Simulation summary

| formula | case | theory | remark | result |
|---|---|---|---|---|
| SiO₂(101) (α-cristobalite, single SiOH: 4.9 nm⁻²) | C atom (in C5H14InO; bonded to 3 H and In; one of 2 alike) of reacted InMe2(OiPr) (turned into C5H14InO (with H from the slab, on O)), coverage 0.61 per nm² | HSE06 ΔSCF on r2SCAN+rVV10 geometries | not checked against measurements; other products may be lower | core-level C 1s binding-energy shift (relative to C bonded to 3 H and In in gaseous InMe2(OiPr)) -0.31 eV |
| Mo(110)-(2×1) with 0.5 ML of O in threefold hollow sites | C atom (bonded to H and 2 N; C-N 1.33 Å) of intact adsorbed 1,2,4-triazole, coverage 0.89 per nm² | RPBE ΔSCF on r2SCAN+rVV10 geometries | not checked against measurements | core-level C 1s binding-energy shift (relative to C bonded to H and 2 N in gaseous triazole, 1.32 and 1.34 Å from its heavy neighbours, after adding the adsorbate-free surface's work function) -1.58 eV |
| Ru(0001), with a quarter layer of O in hcp hollows (2×2) | C atom (bonded to H, N and 2 C; one of 2 alike) of intact adsorbed SiH3(NiPr2), coverage 0.99 per nm² | PBEsol ΔSCF on r2SCAN+rVV10 geometries | not checked against measurements; at best metastable, as a reacted form is lower; the hole is probably overscreened in this small cell | core-level C 1s binding-energy shift (relative to C bonded to H, N and 2 C in gaseous SiH3(NiPr2), after adding the adsorbate-free surface's work function) -0.44 eV |
| bare Si(100) in the p(2×2) buckled-dimer reconstruction | C atom (in C4H13N2Si; bonded to 3 H and N; C-N 1.45 Å) of reacted SiH(NMe2)3 (split into C4H13N2Si (on Si) and C2H6N (on Si)), coverage 0.85 per nm² | PBEsol ΔSCF on r2SCAN+rVV10 geometries | not checked against measurements; other products may be lower | C 1s core-electron binding energy shift (ΔCEBE) from C attached to 3 H and one N in gaseous (Me2N)3SiH -0.28 eV |
| clean (1̄11)-oriented monoclinic HfO₂ surface | C atom (bonded to 2 H, C and Al; C-C 1.54 Å, C-Al 1.98 Å) of intact adsorbed AlEt3, coverage 0.76 per nm² | PBEsol ΔSCF on r2SCAN+rVV10 geometries | not checked against measurements | C 1s binding energy shift relative to C bonded to 2 H, C and Al in gas-phase triethylaluminum -1.23 eV |
| OH-terminated amorphous Al₂O₃ (7.2 OH nm⁻²) | C atom (bonded to H and 2 C, and to Al of the surface) of intact adsorbed MgCp2, coverage 0.90 per nm² | HSE06 ΔSCF on r2SCAN+rVV10 geometries | not checked against measurements; one small patch, and a learned potential made the glass; the surface is metastable, as it has a lower form; partly dissociated, with a bond stretched by over 18%; a bond of the surface opens | C 1s XPS chemical shift vs. C bonded to H, 2 C and Mg in gaseous Cp2Mg -1.61 eV |
| model 4 of a 4H-SiC slab with SiO₂-covered polar surfaces | C atom (bonded to 1 O at 1.47 Å and 3 Si at 1.87 to 1.92 Å; 0.8 Å into the 4H-SiC from the interface at the C face (000-1) of 4H-SiC) in a stack | r2SCAN ΔSCF on HSE06 geometries | atoms' shifts narrowly missed their lab check; one small model of the interface | C 1s binding energy shift relative to the average inside the 4H-SiC 1.77 eV |